According to r2SCAN + transition-state theory with r2SCAN vibrations, Al3Cu2 (P-3m1) (stoichiometric composition) (remark: this method missed its lab check on diffusion in compounds; a lower path may exist) has a Arrhenius activation energy at 300 °C of the net-transport (not tracer) diffusivity of Cu (along c) of 1.52 eV, a log10 of the net-transport (not tracer) diffusivity of Cu in cm²/s at 100 °C (along c) of -22.3, a log10 of the net-transport (not tracer) diffusivity of Cu in cm²/s at 300 °C (along c) of -15.1, a log10 of the net-transport (not tracer) diffusivity of Cu in cm²/s at 400 °C (along c) of -13.1, a prefactor of the net-transport (not tracer) diffusivity of Cu (along c) of 0.02 cm²/s and an activation volume of the net-transport (not tracer) diffusivity of Cu (along c) of 1.11 atomic volumes. According to RPBE//r2SCAN+rVV10, the etch step (*Si)3SiF + HF(g) + NH3(g) → (*Si)2SiF2 + *SiH + NH3(g) (HF breaking the Si-Si back bond, with NH3 as the proton's relay) on Si(111) whose top-layer Si atoms each carry one H (1.15 nm² supercell) (remark: not checked against measurements) has a co-adsorption energy of both molecules before reaction (negative if bound) of -0.50 eV, a reaction energy (from the separated reactants to the separated products) of -0.04 eV, a reaction energy (from the separated reactants to the adsorbed products, before desorption) of 0.26 eV and a desorption energy of the gaseous product of -0.30 eV. At the PBE0-D3(BJ)//ωB97X-D3(BJ) level, the gas-phase oxidative addition NbCp(CO)3 + SiH4 → NbH(SiH3)Cp(CO)3 (remark: the same calculation in ωB97M-V missed its lab check on transition metals' reaction enthalpies) shows a reaction enthalpy at 298 K of -111.6 kJ/mol. At the GGA-PBEsol level, bcc V (remark: not checked against measurements) shows a product ρλ of resistivity and mean free path (constant mean free path) of 3.37 ×10⁻¹⁶ Ω m². At the PBE0-D3(BJ)//ωB97X-D3(BJ) level, the gas-phase dissociative electron attachment e⁻ + SnCl2(NH2)2 → SnCl(NH2)2 + Cl⁻ (remark: not checked against measurements) shows a thermochemical threshold energy at 0 K of 0.18 eV. According to r²SCAN, an O atom (bonded to 1 In and 2 Ga; 2.87 Å from the defect) at an O vacancy holding two H (charge +2; as one H on metal and a hydroxyl; the missing O was bonded to 2 Ga and 1 Zn; nearest metals Ga at 1.9 Å, Ga at 1.9 Å, Zn at 2.6 Å, In at 3.6 Å and Ga at 3.8 Å) in amorphous InGaZnO4 of low density (5.24 g/cm³) (remark: not checked against measurements; a learned potential made the glass; without the cell's charged background, about 0.2 eV higher per unit of positive charge; with the core hole its sign may differ) has an initial-state O 1s binding-energy shift (relative to its element's mean in the defect-free film) of -0.06 eV and an initial-state O 1s binding-energy shift (relative to the same atom without the defect) of -0.25 eV. According to HSE06-D3(BJ)//r2SCAN+rVV10, the etch step CH3Cl(g) → CH3 (on 1 O) + Cl (on 1 W) (CH3Cl breaking its C-Cl bond) on pristine monoclinic WO3(001) (1.08 nm² supercell) (remark: not checked against measurements) has an adsorption energy before reaction (negative if bound) of -0.68 eV and a reaction energy (from the separated reactants to the product) of -0.07 eV. At the rev-vdW-DF2 level, CHCC* on ScSi(010) (Sc/Si termination, cell with c < a < b) (remark: the program warned about an electronic state) shows a shortest bond from adsorbate C to surface Si of 1.96 Å, a shortest bond from adsorbate C to surface Sc of 2.37 Å, a longest C-C bond length within the adsorbate of 1.34 Å and a C-H bond length within the adsorbate of 1.09 Å. At the transition-state theory on optB88-vdW//r2SCAN+rVV10 (no better than guessing on published processes) level, the initial uptake of tricarbonyl(trimethylenemethane)ruthenium after the inhibitor bis(dimethylamino)dimethylsilane (100 Pa; a full layer wherever it stays) on bare Ru(0001) vs. methylated amorphous SiO2 standing in for SiOCH, σ(Si-CH3) = 2.8 nm⁻², σ(OH) = 1.4 nm⁻² (precursor supplied at 10 Pa) (remark: r2SCAN+rVV10 missed its lab check on sticking probabilities; first steps on ideal surfaces, not a film's selectivity; one patch of a glass that a learned potential made; the limits are for a further step that takes 1 s or no time; the slab may have a lower form; this approach missed its lab check on selectivity; uptake on Ru(0001) may be too high; uptake on SiOCH may be too high) shows a lower limit of log10 of the uptake rate on Ru(0001) over that on SiOCH (150 °C) of 5.3, a lower limit of log10 of the uptake rate on Ru(0001) over that on SiOCH (250 °C) of 4.2, a lower limit of log10 of the uptake rate on Ru(0001) over that on SiOCH (350 °C) of 3.4, a upper limit of log10 of the uptake rate on Ru(0001) over that on SiOCH (150 °C) of 7.6, a upper limit of log10 of the uptake rate on Ru(0001) over that on SiOCH (250 °C) of 6.0 and a upper limit of log10 of the uptake rate on Ru(0001) over that on SiOCH (350 °C) of 5.0. According to GGA-PBEsol, Ta at the coincidence-site interface formed by Mo(110) and wurtzite-type AlN(000-1) with N termination (interfacial solute density of one atom per 0.84 nm², 6:5 surface cells in coincidence at 19.5°, AlN side strained by 1.4% and -0.6%) (remark: the same calculation in r2SCAN missed its lab check; an idealized interface, with no sites tried inside the AlN) has a Rice-Wang change in the work of separation per solute atom (negative if embrittling) (solute on the Mo fracture surface) of 0.18 eV. According to r²SCAN, heavily Sn-doped GaN (P6₃mc) at a doping level of 6.1×10²⁰ cm⁻³ (1.39% of Ga replaced) (non-SOC calculation, ordered array of neutral impurities, host at its undoped r2SCAN lattice constants) (remark: the same calculation in HSE06 missed its lab check) has a rise of the absorption edge (undoped host with as many electrons in rigid bands) of 1.088 eV, an optical effective mass (undoped host with as many electrons in rigid bands) of 0.370 m_e and a unscreened plasma energy (undoped host with as many electrons in rigid bands) of 1.51 eV. According to rev-vdW-DF2, Ni_2 on α-Al2O3(0001) with 15.3 μ-OH per nm² (hydroxylated surface) (lowest total energy among the structures sampled, no cluster-surface reaction) (remark: the same calculation in r2SCAN+rVV10 missed its lab check; the program warned about an electronic state) has a binding energy per atom against free atoms (positive if bound) of 2.10 eV.